Within MACE-MPA-0 (machine-learned potential), CdAs (Pbca) is found to have a volume of 25 Å³/atom. Within PET-OMAD-S (machine-learned potential), Zr3MoC4 (C2/m) is found to have a volume of 12 Å³/atom.